Computed values

chalcopyrite Ga$_{0.5}$Al$_{0.5}$As (110) (space group I$\bar{4}$2d), 6.0 Å thick layer / DFT-LDA / VBM depth below vacuum 5.3 eV
Ba$_3$Mg$_2$In$_7$ (space group C2/m), neutral missing In atom (VIn) (7-fold site), 36 atoms per supercell / HSE06 hybrid DFT / DOS near E$_F$ (about ±0.4 eV) 0.403 states/eV per atom